{"compound": "LaSbSc2O6", "space_group": "R32", "method": "r2SCAN", "cell length a [Å]": 5.726, "lattice parameter c [Å]": 13.87, "density ρ [g/cm^3]": 5.650, "mean NN distance [Å]": 2.131, "shortest bond length from Sc to its first coordination sphere [Å]": 2.075, "longest Sc–X distance (X = first-shell neighbor) [Å]": 2.128}
{"compound": "CaMn4Al8", "space_group": "I4/mmm", "method": "PBE", "cell length a [Å]": 8.872, "lattice parameter c [Å]": 5.052}
{"compound": "Pt4Na7Sb", "space_group": "R3", "method": "PBEsol", "remark": "doubtful", "cell length a [Å]": 9.446, "lattice parameter c [Å]": 11.96}
{"compound": "NiAs-type IrSn", "space_group": "P63/mmc", "system": "+1.5% uniaxial strain along [1-100]", "method": "PBE", "cell length a [Å]": 4.072, "lattice parameter c [Å]": 5.642, "density ρ [g/cm^3]": 12.90, "mean NN distance [Å]": 2.728, "shortest bond length from Sn to its first coordination sphere [Å]": 2.728, "longest Sn–X distance (X = first-shell neighbor) [Å]": 2.734, "measured": "unstrained IrSn (NiAs type, P63/mmc): a = 3.988, c = 5.567 Å (298 K)"}
{"compound": "BaMnAu2", "space_group": "P4/mmm", "system": "(110)-plane biaxial strain: -1%", "method": "PBEsol", "cell length a [Å]": 3.428, "lattice parameter c [Å]": 7.412, "density ρ [g/cm^3]": 11.18, "mean NN distance [Å]": 2.915, "shortest bond length from Au to its first coordination sphere [Å]": 2.775, "longest Au–X distance (X = first-shell neighbor) [Å]": 2.814}
{"compound": "Ni2Al", "space_group": "P-3m1", "system": "+1% biaxial strain in the (11-20) plane", "method": "LDA", "cell length a [Å]": 3.960, "lattice parameter c [Å]": 4.908, "density ρ [g/cm^3]": 7.255, "mean NN distance [Å]": 2.379, "shortest bond length from Ni to its first coordination sphere [Å]": 2.342, "longest Ni–X distance (X = first-shell neighbor) [Å]": 2.949}
{"compound": "antiperovskite La3AlC", "method": "PBE", "cell length a [Å]": 5.202, "density ρ [g/cm^3]": 5.374, "mean NN distance [Å]": 2.817}
{"compound": "GeSi5", "space_group": "P3m1", "method": "PBE", "cell length a [Å]": 3.898, "lattice parameter c [Å]": 19.06, "density ρ [g/cm^3]": 2.821, "mean NN distance [Å]": 2.373, "shortest bond length from Ge to its first coordination sphere [Å]": 2.399, "longest Ge–X distance (X = first-shell neighbor) [Å]": 2.423}
{"compound": "In2GaAlAs4", "space_group": "Cm", "method": "r2SCAN", "cell length a [Å]": 13.79, "cell parameter along the b axis [Å]": 4.155, "lattice parameter c [Å]": 7.225, "density ρ [g/cm^3]": 5.099, "mean NN distance [Å]": 2.502, "conventional unit cell angle β [°]": 99.89}
{"compound": "MnFe2", "space_group": "C2/m", "system": "under uniaxial strain of +2.4% in the [001] direction", "method": "PBEsol", "cell length a [Å]": 7.791, "cell parameter along the b axis [Å]": 3.412, "lattice parameter c [Å]": 2.521, "density ρ [g/cm^3]": 8.669, "mean NN distance [Å]": 2.429, "shortest bond length from Mn to its first coordination sphere [Å]": 2.457}
{"compound": "Ti3Ni12Al", "space_group": "P-6m2", "method": "PBE", "cell length a [Å]": 5.078, "lattice parameter c [Å]": 8.273}
{"compound": "Hf3Zr2N5", "space_group": "R-3m", "system": "-1% biaxial strain in the (0001) plane", "method": "PBE", "cell length a [Å]": 3.190, "lattice parameter c [Å]": 39.93, "density ρ [g/cm^3]": 11.16, "mean NN distance [Å]": 2.251, "shortest bond length from Hf to its first coordination sphere [Å]": 2.226, "longest Hf–X distance (X = first-shell neighbor) [Å]": 2.276}
{"compound": "Zr3WRu2Si3", "space_group": "Amm2", "system": "+1.5% biaxial strain in the (100) plane", "method": "PBEsol", "cell length a [Å]": 3.440, "cell parameter along the b axis [Å]": 11.96, "lattice parameter c [Å]": 7.015, "density ρ [g/cm^3]": 8.562, "mean NN distance [Å]": 2.576, "shortest bond length from Ru to its first coordination sphere [Å]": 2.420}
{"compound": "In3NSb2", "space_group": "Immm", "method": "PBE+D3(BJ)", "cell length a [Å]": 3.260, "cell parameter along the b axis [Å]": 5.388, "lattice parameter c [Å]": 15.40, "density ρ [g/cm^3]": 7.391, "mean NN distance [Å]": 2.579, "shortest bond length from In to its first coordination sphere [Å]": 2.292}
{"compound": "InAlSb2", "space_group": "P3m1", "system": "(0001)-plane biaxial strain: +0.5%", "method": "PBEsol", "cell length a [Å]": 4.492, "lattice parameter c [Å]": 7.345, "density ρ [g/cm^3]": 4.985, "mean NN distance [Å]": 2.715, "shortest bond length from Sb to its first coordination sphere [Å]": 2.677, "longest Sb–X distance (X = first-shell neighbor) [Å]": 2.825}
{"compound": "Mo3ReS8", "space_group": "Pmm2", "system": "under uniaxial strain of -1% in the [100] direction", "method": "PBE+D3(BJ)", "cell length a [Å]": 3.101, "cell parameter along the b axis [Å]": 12.06, "lattice parameter c [Å]": 5.461, "density ρ [g/cm^3]": 5.938, "mean NN distance [Å]": 2.389, "shortest bond length from Mo to its first coordination sphere [Å]": 2.392}